First-principles data

Calculations on N on the O site in monoclinic hafnium oxide (on the O site with 3 Hf neighbours at a mean 2.08 Å, net spin 0 μB at charge +3 and 1 μB at charge +2, in a metastable form at charge +3) with HISS (remark: one charge is never the lowest (negative U); a lower electronic state was found; the host also self-traps holes; such barriers missed their lab check, and real ones can be far lower) yield a classical hole capture barrier at charge +2 from the configuration coordinate diagram of 0.09 eV and an activation barrier for capture of a hole at charge +2, Marcus model of 0.10 eV.
With r2SCAN+rVV10, we obtain for one Li atom on free-standing graphene with a six-atom hole (one ring) whose 6 rim atoms each carry one H (at the transition state for passing through) (remark: the spin state depends on the k-mesh) a Hirshfeld magnetic moment of Li of 0.00 Bohr magnetons and a net magnetic moment (spin) of 0 Bohr magnetons.
With r2SCAN+rVV10, we obtain for the reaction N-H* + Hf(NEtMe)4 → N-Hf(NEtMe)3* + HNEtMe (Hf(NEtMe)4 = tetrakis(ethylmethylamido)hafnium) at a full inhibitor layer of butanal (bound by butanal → C4H8O*; 0.9 per nm²) on amorphous Si3N4 with surface densities of 4.3 NH2 and 4.3 NH per nm² (1.16 nm² cell) (remark: not checked against measurements; crowded by its periodic images; its edge-sharing tetrahedra may be unusually reactive; one patch of a glass that a learned potential made; the slab has a lower form) an activation barrier relative to the adsorbed state of 0.63 eV.
Calculations on gaseous PtBr (name: platinum monobromide) with ωB97X-D3(BJ) yield a Pt Hirshfeld charge of 0.25 e, a Br Hirshfeld charge of -0.25 e, a Hirshfeld spin on Pt of 0.94 and a Hirshfeld spin on Br of 0.06.
With rev-vdW-DF2, we obtain for an ordered monolayer of the phosphonic acid C8H19O3P (R-PO(OH)2 → RPO3* + H2, R = octyl) on uncoated TiN(100) substrate (3.2 molecules per nm², 2 per cell) (remark: this kind of calculation missed its lab check; such changes were mostly too negative) a work-function modification Δϕ due to the coating of 0.73 eV.
With rev-vdW-DF2, we obtain for Ir(C2H4)Cp adsorbed on Ir(111) a q_ads (Bader) of -0.06 e, an adsorption-induced work function change at a coverage of one adsorbate per 1.03 nm² of -1.33 eV and a largest harmonic frequency of the adsorbed species of 3094 cm-1.
Calculations on Ta((CH3)3CNH)(NH)(ad) → Ta(NH)(ad) + (CH3)3CNH(ad) (ε-TaN(10-11) slab, N termination) with RPBE//rev-vdW-DF2 (remark: this method puts whole depositions too far uphill) yield a ΔE_rxn (species adsorbed separately) of 0.17 eV.
With r2SCAN on HSE06 geometries, we obtain for As on the Zr site in monoclinic zirconia (charge 0, spin 1/2, about C1 symmetry, nucleus: O with 1 As at 1.79 Å and 2 Zr at 2.14 to 2.16 Å, 1.79 Å from the atom with the most spin) (remark: this charge is never the stable one) an e²qQ/h for ¹⁷O of -5.32 MHz and a N↑ − N↓ in the atom's Voronoi cell of 0.035 electrons.
With r2SCAN+rVV10, we obtain for the reaction SbH3(g) → SbH2* + H* (dissociative adsorption; SbH2 goes to the Si atom and H to the Ge atom) at the two atoms of one dimer (bare Si and bare Ge) on adsorbate-free Si(001)-(2×1) (2.36 nm² cell) a Sb-Si internuclear distance across the new bond in the optimized product structure of 2.60 Å and a H-Ge internuclear distance across the new bond in the optimized product structure of 1.53 Å.
With LAK + defect scattering theory, we obtain for C on the Al site in Ni2Al3 (P-3m1, #164) (the 1a Al site) (remark: not checked against measurements) an orientationally averaged specific residual resistivity (dilute limit) of 11.2 μΩ cm per at.%.
With ωB97X-D3(BJ), we obtain for the transition state of the gas-phase ligand exchange TiCpCl3 + Si2H6 → TiHCpCl2 + SiH3SiH2Cl (singlet path) a Si···Cl separation in the nascent bond of 2.33 Å and a MBO of the forming Si–Cl bond of 0.62.
Calculations on Hf2PdH2 (I4/mmm, #139) (r2SCAN structure) with LAK yield a ρλ along the a axis at constant λ of 8.64 ×10⁻¹⁶ Ω m², a (ρ₀λ)_c, constant mean free path of 8.24 ×10⁻¹⁶ Ω m² and a ρλ product (constant mean free path, from the direction-averaged conductivity) of 8.50 ×10⁻¹⁶ Ω m².
With r2SCAN-D4//ωB97X-D3(BJ), we obtain for gaseous W(NH2)3⁻ (triplet, anion of: triamidotungsten) (remark: the singlet is spin-contaminated, so the true gap is probably about twice this) an electronic energy difference (singlet minus triplet) of 0.41 eV.
Calculations on a substitutional Zn impurity next to interstitial F in diamond cubic silicon (charge +1, spin 1, about Cs symmetry, nucleus: Zn with 1 F at 2.09 Å and 3 Si at 2.42 to 2.44 Å, part of the defect, 2.44 Å from the atom with the most spin) with DFT-HSE06 (remark: the ground state is unsure; not fully relaxed; sensitive to the k-mesh) yield a zinc-67 nuclear quadrupole coupling constant (NQCC) of 27.5 MHz, an asymmetry parameter η of 0.10, a N↑ − N↓ in the atom's Voronoi cell of 0.237 electrons, an atomic s spin population ρ_s (PAW sphere) of -0.013 electrons, an atomic p spin population ρ_p (PAW sphere) of 0.135 electrons and a d-orbital spin population in the atom's PAW sphere of 0.010 electrons.
Calculations on Nb on Al's site in zinc-blende AlAs (F-43m) with DD-RSH-CAM (remark: a charge may not be stable) yield a highest stable charge state of 2 e.
Calculations on Ga on the Al site next to interstitial H in wurtzite aluminum nitride (charge +1, Cs symmetry, local vibrational mode: the only one, mainly a stretch of N-H) with DFT-r2SCAN (remark: the structure may be metastable in r2SCAN) yield a ν_anh(0→1) of the uncoupled mode of 3468 cm-1, an anharmonic wavenumber of the first overtone of 6831 cm-1, an anharmonic fundamental wavenumber with deuterium substituted for hydrogen of 2545 cm-1, a hydrogen-to-deuterium ratio of anharmonic vibrational wavenumbers of 1.363 and an anharmonic frequency shift relative to the harmonic value of -3.2 %.
With HSE06 on r2SCAN+rVV10 geometries, we obtain for monoclinic (P21/c) HfO2 with B on 12.5% of the cation sites and compensating vacancies on 3.12% of the O sites (stress-free, one quasi-random Hf28B4O62 cell) (remark: not checked against measurements) a highest occupied state relative to that of the ferroelectric Pca2_1 phase (anion alignment) of -0.25 eV and an anion-aligned conduction band edge, with the polar Pca21 phase's conduction band edge as zero of -0.10 eV.
Calculations on MgAlSi (Pnma, #62) with DFT-r2SCAN (remark: not checked against measurements) yield a Sharvin conductance per unit area through the (111) plane of 0.565 ×10¹⁵ S/m² and an average Sharvin conductance per unit area over all plane orientations of 0.507 ×10¹⁵ S/m².
Calculations on LuNi4P2 (P4_2/mnm, #136) (r2SCAN structure) with HSE06 + Boltzmann transport with a constant mean free path (remark: the same calculation in r2SCAN missed its lab check) yield an apparent charge-carrier density from the modulus of the mean Hall constant at 295 K of 1.27 ×10²² cm⁻³ and a Hall mobility at 295 K normalized to a 1 nm mean free path of 3.21 cm²/(V s).
Calculations on gaseous SO2 (name: sulfur dioxide) with PBE0-D3(BJ)//ωB97X-D3(BJ) (remark: not checked against measurements) yield an adiabatic ionization energy of 12.21 eV, an EA_vert of 0.94 eV and an E(neutral) − E(anion) at the anion's equilibrium geometry of 1.60 eV.
With LC-ωPBE-D3(BJ)/SMD//B3LYP-D4 with no outer waters and a literature proton hydration energy, we obtain for the ionization of [Cu(NH3)(H2O)4]²⁺ in water to H⁺ and the conjugate base [Cu(NH3)(OH)(H2O)3]⁺ (remark: the same calculation in ωB97M-V/SMD missed its lab check; the method's mean absolute error on like measurements is 4.1 log units) a negative base-10 logarithm of the acid dissociation constant at 25 °C of 6.3.
Calculations on an O atom (bonded to 4 In; 3.14 Å from the defect) at an O vacancy holding two H (charge +2; as one H on metal and a hydroxyl; the missing O was bonded to 4 In; nearest metals In at 2.1 Å, In at 2.2 Å, In at 2.3 Å, In at 2.3 Å and In at 3.4 Å) in amorphous 10:1:1 indium-gallium-zinc oxide with DFT-r2SCAN (remark: such values missed their lab check; a learned potential made the glass; the sign means little, as η is near 1) yield an oxygen-17 quadrupolar coupling C_Q of -1.50 MHz and an electric field gradient asymmetry parameter of 0.98.
With HSE06 on r2SCAN geometries, we obtain for an In atom (bonded to 5 O; to 6 O without the defect; 3.42 Å from the defect) at an O vacancy holding two H (charge 0; as two H on metals; the missing O was bonded to 1 In, 1 Ga and 2 Zn; nearest metals Zn at 1.9 Å, Ga at 1.9 Å, Zn at 2.2 Å, In at 2.8 Å and Ga at 3.4 Å) in amorphous 3:1:2 indium-gallium-zinc oxide (remark: such values missed their lab check, which had only other elements; a learned potential made the glass) a quadrupole coupling constant C_Q of ¹¹⁵In of 230 MHz.
With ωB97M-V//ωB97X-D3(BJ), we obtain for the gas-phase dissociation SiMe3(tBu)⁺ → SiMe3⁺ + tBu (remark: not checked against measurements) an energy of dissociation at 0 K of 1.40 eV.
Calculations on gaseous SiH2(tBu) (name: (tert-butyl)dihydridosilicon) with r2SCAN-D4//ωB97X-D3(BJ) (remark: this method's mean absolute error is over its lab check's limit) yield an AEA of 1.20 eV.
Calculations on trimethylaluminium adsorbed on SiOCH, modeled as methylated amorphous SiO2 with 2.8 Si-CH3 and 1.4 OH per nm² (1.45 nm² cell, gas at 10 Pa) with transition-state theory on optB88-vdW//r2SCAN+rVV10 (remark: not checked against measurements; one patch of a glass that a learned potential made; the slab may have a lower form) yield a log10(equilibrium coverage) of the molecularly adsorbed species at 250 °C, as a fraction of sites and with reactions neglected of -4.7.
Calculations on an added In atom in a-SiCN:H (H content 39 at.%) (charge +1, mean over cells) with PBEsol on r2SCAN geometries (remark: not checked against measurements; the glass is a bond-switching model) yield a barrier to diffuse 10 Å from its lowest-energy site of 1.04 eV.
Calculations on fcc Al(111) with an ordered adlayer of one O atom per primitive surface cell (primitive surface cell) with PBEsol + Boltzmann transport (remark: the same calculation in r2SCAN missed its lab check; the layer's order was imposed; the layer has no moiré or disorder to scatter from) yield a 1 − p, with p the Fuchs specularity parameter (0 for specular reflection) of 0.748 and a Δρ·d per surface, thick-film limit of 6.68 μΩ cm nm.
Calculations on the gas-phase reaction Ta(NEtMe)5 + NH3 → Ta(NH2)(NEtMe)4 + HNEtMe with r2SCAN-D4//PBE0-D3(BJ) (remark: not checked against measurements; the barrier from the reactants' complex may be much higher) yield a one-step enthalpic barrier at 298 K, measured from the isolated reactants of 18.9 kJ/mol.
With a collision-limit estimate on r2SCAN-D4//PBE0-D3(BJ), we obtain for the gas-phase reaction [InBr]2 → 2 InBr (remark: not checked against measurements) a log10(k∞,max/s⁻¹) at 200 °C of 6.9, a log10(k∞,max/s⁻¹) at 300 °C of 8.6 and a log10(k∞,max/s⁻¹) at 400 °C of 9.8.
Calculations on the (111) surface of CuAl2 (I4/mcm) (outer planes as cut: Al/Al2/Al/Cu2 at depths of 0.0/0.6/1.2/1.4 Å, axes: 6.0 × 6.0 × 4.9 Å) with RPBE//rev-vdW-DF2 (remark: not checked against measurements) yield an E_vac − E_F of 4.09 eV.
Calculations on the removal of one surface atom as H2O(g) on hydroxylated anatase TiO2(001) with 4.7 × 10¹⁴ terminal OH cm⁻² and 3.1 × 10¹⁴ adsorbed HCl cm⁻² (1.28 nm² cell) with RPBE//r2SCAN+rVV10 (remark: not checked against measurements; an upper bound) yield a ΔE_removal at the most favorable site found, with any ligands drawn from the surface of 0.69 eV.